Compound & Space group & Functional & Remark & Result \\
\hline
V6MoMn & R-3m & r²SCAN & - & maximum magnetic moment on an individual atom 2.39 μ_B; magnetization 0.00 T; Fermi-level spin polarization magnitude 6 % \\
CrS$_3$Si & R$\bar{3}$, rhombohedral & r2SCAN+rVV10 & - & maximum magnetic moment on an individual atom 2.75 μ_B; magnetization 0.00 T; lowest energy among non-FM spin configurations, referenced to FM -34 meV per magnetic atom \\
B$_4$Mn$_2$Sc & Immm, orthorhombic & r²SCAN & - & maximum magnetic moment on an individual atom 2.55 μ_B; magnetization 0.00 T; Fermi-level spin polarization magnitude 0.00 %; lowest energy among non-FM spin configurations, referenced to FM -14 meV per magnetic atom \\
Fe$_6$Nb$_7$ & R$\bar{3}$m, rhombohedral & r²SCAN & - & maximum magnetic moment on an individual atom 2.44 μ_B; magnetization 0.00 T; Fermi-level spin polarization magnitude 0.00 %; lowest energy among non-FM spin configurations, referenced to FM -55 meV per magnetic atom \\
GSO (gadolinium oxyorthosilicate) & - & r²SCAN & the magnetic order is undecided & maximum magnetic moment on an individual atom 6.87 μ_B; magnetization 0.00 T; lowest energy among non-FM spin configurations, referenced to FM -2 meV per magnetic atom \\
CaCrO$_4$Pr & Cmc2$_1$, orthorhombic & r2SCAN+U & 4f moments left out & maximum magnetic moment on an individual atom 2.31 μ_B; magnetization 0.00 T; lowest energy among non-FM spin configurations, referenced to FM -87 meV per magnetic atom \\
double perovskite La$_2$MgMnO$_6$ & - & r2SCAN+U & - & maximum magnetic moment on an individual atom 2.57 μ_B; magnetization 0.00 T; lowest energy among non-FM spin configurations, referenced to FM -3 meV per magnetic atom \\
CsCl-type samarium monotelluride & - & HSE06 & 4f moments left out; the magnetic order is undecided & maximum magnetic moment on an individual atom 0.38 μ_B; magnetization 0.15 T; lowest energy among non-FM spin configurations, referenced to FM 12.2 meV per magnetic atom \\
NaO$_4$V$_2$ & Pmmn, orthorhombic & HSE06 & the magnetic order is undecided & maximum magnetic moment on an individual atom 1.46 μ_B; magnetization 0.42 T; lowest energy among non-FM spin configurations, referenced to FM 0.0 meV per magnetic atom \\
CuNi2TeO6 & P1 & r2SCAN+U & the magnetic order is undecided & maximum magnetic moment on an individual atom 1.68 μ_B; magnetization 0.11 T; lowest energy among non-FM spin configurations, referenced to FM -15 meV per magnetic atom \\
O$_4$ScW & P2/c, monoclinic & r2SCAN+U & - & maximum magnetic moment on an individual atom 0.40 μ_B; magnetization 0.00 T; lowest energy among non-FM spin configurations, referenced to FM -9.9 meV per magnetic atom \\
EuIr$_2$P$_2$ & P3$_2$21, trigonal & r²SCAN & - & maximum magnetic moment on an individual atom 6.75 μ_B; magnetization 0.00 T; lowest energy among non-FM spin configurations, referenced to FM -3 meV per magnetic atom \\